Calculated properties

4H-SiC, interstitial Cr (Cr_i) | DD-RSH-CAM (remark: a lower state may be missing; this method missed its lab check on levels) | emission FWHM at 300 K for electron capture in charge state +2: 0.46 eV